| crystal | space group | method | remark | formation energy per atom [eV/atom] |
|---|---|---|---|---|
| monoclinic Cs2KRbAg2Sb2 | Pm | HSE06 hybrid DFT | - | -0.44 |
| rhombohedral Al5N3As2 | R3m | r2SCAN meta-GGA | doubtful: this method may have relaxed the cell to another structure than the given one | -0.81 |
| monoclinic In2SiBi2 | C2/m | BLYP | doubtful: it includes the strain energy of another functional's geometry | 0.37 |
| orthorhombic CsTlSiCl5Br | Imm2 | HSE06 hybrid DFT | - | -1.36 |
| trigonal In2Ga4PSb5 | P3m1 | r2SCAN meta-GGA | - | -0.23 |
| trigonal KPtO6I | P312 | r2SCAN+D3(BJ)-ATM | - | -0.84 |
| orthorhombic Ba2SrY | Pmmm | DFT-LDA | - | 0.18 |
| CdHg5Te6 | P31m | GGA-PBEsol | - | -0.18 |
| rhombohedral Cs3SbF6 | R3 | r2SCAN meta-GGA | - | -2.80 |
| monoclinic Ca6SeS4 | C2/m | HSE06 hybrid DFT | - | -2.05 |
| trigonal In2Ga2PAs3 | P3m1 | PET-OMat-S (machine-learned potential) | - | -0.24 |
| rhombohedral MgHfSe3 | R-3 | MS-PBEl | - | -1.25 |
| tetragonal SrCuGe | I4_1md | AM05 | - | -0.37 |
| hexagonal ScAlSi | P-62m | PET-OMAD-S (machine-learned potential) | - | -0.60 |
| trigonal ZnIn2GeO6 | P-3m1 | r2SCAN+D3(BJ) | - | -1.41 |
| orthorhombic MnAlSi | Pnma | HSE06 hybrid DFT | - | 0.10 |